Simulation summary

| Crystal | System | Method | Remark | Result |
|---|---|---|---|---|
| W(110)-electrode/monoclinic HfO2(010)/W(110)-electrode structure | W atom (bonded to 1 O at 2.31 Å and 10 W at 2.58 to 3.25 Å; bonded to the added O; 2.2 Å into the electrode from the electrode's outer plane) at interstitial O (2.5 Å into the electrode from the electrode's outer plane) in a stack | PBEsol ΔSCF on r2SCAN geometries | atoms' shifts narrowly missed their lab check; one small model of the interface | XPS binding-energy shift of W 4f from the same atom's defect-free value 0.26 eV; W 4f core-level shift in the initial-state approximation, with respect to the same atom in the absence of the defect 0.34 eV; contribution of final-state screening to the tungsten 4f XPS shift compared with the same atom without the defect -0.08 eV |
| amorphous HfO2 on monolayer WSe2 | W atom (bonded to 5 Se at 2.47 to 2.55 Å; 2.6 Å from the defect's centre; 3.0 Å into the monolayer WSe2 from the other interface) at a Se vacancy (charge -2; 1.6 Å into the monolayer WSe2 from the interface) in a stack | PBEsol ΔSCF on HSE06+D3(BJ) geometries | atoms' shifts narrowly missed their lab check; one small model of the interface | XPS binding-energy shift of W 4f from the same atom's defect-free value -1.23 eV; W 4f core-level shift in the initial-state approximation, with respect to the same atom in the absence of the defect -1.18 eV; contribution of final-state screening to the tungsten 4f XPS shift compared with the same atom without the defect -0.05 eV |
| W(001)/o-Hf0.5Zr0.5O2/W(001) capacitor with an excess of 6.0 O/nm² | W atom (bonded to 2 O at 2.08 to 2.09 Å and 7 W at 2.66 to 3.47 Å; 2.8 Å from the defect's centre; in the electrode's outer plane that the polarization points towards) at F on O's site (2.4 Å into the orthorhombic Hf0.5Zr0.5O2 from the electrode's outer plane that the polarization points towards) in a stack | r2SCAN ΔSCF | atoms' shifts narrowly missed their lab check; one small model of the interface; the stack has a lower, rebuilt form | XPS binding-energy shift of W 4f from the same atom's defect-free value -0.12 eV |